First-principles data

According to LDA, monoclinic WHfSiGe3 (space group C2, monoclinic) has an electronic density of states near the Fermi level (within about 0.4 eV) of 0.302 states/eV per atom.
At the r2SCAN level, a Hg-on-Ag substitution (Hg_{Ag}) in monoclinic RbAg2PS2Se2 (space group C2, monoclinic) (site fraction 1/8) (remark: doubtful) shows an energy of substitution of 0.84 eV.
At the r2SCAN level, Ce substituting for V in tetragonal LaVO4 (space group I41/amd) (1 in 6) (remark: doubtful: the cell isn't fully relaxed) shows a total spin moment ms of the cell of 1 μB and a max. atomic spin moment ms of 0.201 μB.
According to HSE06, a (11-20)-oriented surface of hexagonal Mg4IrRhGe2 (space group P-6m2, hexagonal) (t_film = 8.5 Å) (remark: doubtful) has an electronic density of states near the Fermi level (within about 0.2 eV) of 0.266 states/eV per atom.
At the r2SCAN+D3(BJ) level, a sheet of Zr2Se3Te (space group Cm) (1 layer) shows a VBM depth below vacuum of 5.33 eV.
At the r2SCAN level, a (100)-oriented film of PtSiS (about 9 Å thick, with tellurium in place of the outermost sulfur) shows a VBM depth below vacuum of 5.05 eV.
According to PBEsol, rhombohedral Sc4RhNi2 (space group R-3m, rhombohedral) has a B0 of 100 GPa.
According to HSE06, a (11-20)-oriented surface of trigonal KPtO6I (space group P312, trigonal) (t_film = 7.8 Å) has an average nearest-neighbour interatomic distance of 1.932 Å, a slab thickness between the outermost nuclei of 7.747 Å and a shortest interatomic distance of 1.753 Å.
At the SCAN+rVV10 level, the neutral Li interstitial (Li_{i}) in hexagonal Ge2Bi2Te5 (pure-element reservoirs, 36-atom supercell) (remark: doubtful: it includes the strain energy of another functional's geometry) shows an E_f of -1.21 eV.
At the PET-OMAD-S (machine-learned potential) level, tetragonal CaAuCuGe2 (space group I-4m2, tetragonal) shows an arithmetic mean of the Voigt and Reuss shear moduli of 15.31 GPa, an E_Hill of 43.20 GPa, an elastic stiffness coefficient c11 of 120.5 GPa, an elastic stiffness coefficient c12 of 36.19 GPa, an elastic stiffness coefficient c13 of 73.70 GPa and an elastic stiffness coefficient c33 of 139.5 GPa.
At the r2SCAN+rVV10+SOC level, an In-on-Si substitution (In_{Si}) in trigonal Sc3CuZn3Si2 (space group P31m, trigonal) (site fraction 1/6) shows an electronic density of states near the Fermi level (within about 0.4 eV) of 0.303 states/eV per atom.
According to HSE06, a (110)-oriented surface of monoclinic Ba2Ti3Se8 (space group C2/m, monoclinic) (t_film = 19.8 Å) has an electron affinity χ of 3.49 eV.
According to WC, a neutral Zn-on-Ge antisite defect (Zn_{Ge}) in orthorhombic Cu2ZnGeS2Te2 (space group Fmm2, orthorhombic) (supercell of 32 atoms) has an electronic density of states near the Fermi level (within about 0.4 eV) of 0.273 states/eV per atom.
According to PBEsol, a N-on-C substitution (N_{C}) (next to 4 Si) in orthorhombic GeSi2C2Sn (space group Pmm2, orthorhombic) (site fraction 1/8) has an energy of substitution of -0.71 eV.
According to MACE-MPA-0 (machine-learned potential), Zr6Ni2LiCu3Al6 (space group P-6) has a B0 of 113 GPa.
At the HSE06 level, BaCoTe2O8 (space group C2/m) shows a max. atomic spin moment ms of 2.689 μB.